monoclinic AgAuAs₂Te₂ (C2, #5)
functional: r²SCAN+rVV10
lattice thermal conductivity in its best direction at 300 K by the Boltzmann equation in r2SCAN: 2.03 W/(m K)

orthorhombic RhGeTe (Pbca, #61)
functional: r²SCAN
lattice thermal conductivity in its best direction at 300 K by the Boltzmann equation in r2SCAN: 13.84 W/(m K)